First-principles data

Calculations on the $\mathrm{Ag_{i}}^{0}$ defect in HfAgKF$_6$ (P312) (supercell size: 27 atoms) with HSE03 yield a calculated largest spacing between adjacent energy levels near the Fermi level of 2.979 eV, a calculated highest occupied to lowest unoccupied eigenvalue gap of 0.747 eV, a net spin magnetization integrated over the cell of 1 Bohr magnetons and a largest atomic spin magnetic moment of 0.230 Bohr magnetons.
Calculations on the $\mathrm{Al_{Ga}}$ defect (site 2 of 3) in SnGa$_4$Zn$_3$La$_2$ (C222) (1-in-12 replacement) with r²SCAN yield a unit-cell edge length a of 6.200 Å, a b-axis length of 6.206 Å, a c of 10.72 Å, a mean dopant–neighbour distance over the 4 closest atoms of 2.573 Å and a volumetric strain based on volume per atom of 0.062 %.
With r²SCAN, we obtain for the $\mathrm{V_{La}}^{0}$ defect (15-fold site) in AlCu$_3$La$_3$ (P2$_1$/m) (relative to the pure elements, supercell of 28 atoms) a formation enthalpy of 2.11 eV.
With r²SCAN, we obtain for Au$_2$Tl$_2$Th$_2$Se$_5$S (Amm2) (remark: doubtful: it includes the strain energy of another functional's geometry) an excess enthalpy over a mechanical mixture of Cmcm ThTlAuSe$_3$ and Cmcm ThTlAuS$_3$ of 2.114 meV/atom.
Calculations on the (11-20) surface of RhAl3S6 (R-3) (12.0 Å film) with HISS yield a calculated energy band gap of 2.08 eV.
Calculations on Sr$_4$NaB$_3$N$_6$ (Im$\bar{3}$m) with HSE yield a calculated energy band gap of 3.11 eV.
With PET-MAD-S 1.6 (machine-learned potential), we obtain for a neutral Rh-on-Sb antisite (site 2 of 3) in Sr2Rh3AgSb4 (P-4m2) (30-atom cell, from the pure elements) a formation enthalpy of 1.51 eV.
With PET-OMat-S (machine-learned potential), we obtain for a neutral Pd vacancy in SrPdTe (P63/mmc) (24-atom cell, from the pure elements) a formation enthalpy of 0.18 eV.